{"compound": "LuPtF₇", "space_group": "P2₁/c, #14", "method": "G₀W₀@r²SCAN, before the exciton", "calculated fundamental gap from G0W0 without electron–hole interaction [eV]": 6.30}
{"compound": "chalcopyrite CuBS₂", "method": "G₀W₀@r²SCAN, before the exciton", "calculated fundamental gap from G0W0 without electron–hole interaction [eV]": 2.56}